Simulation summary

When Ca on Zr's site in monoclinic ZrO2 (P21/c) is calculated with HSE06, the metastable ε(−/2−) − Ev is 0.85 eV and the metastable Ec − ε(−/2−) is 4.36 eV. We ran r2SCAN on a substitutional Ba impurity at the Hf site neighboring interstitial H in monoclinic hafnium oxide (P2_1/c) and found that its metastable ε(0/−) − Ev is 0.71 eV and its metastable ε(2−/3−) − Ev is 2.29 eV.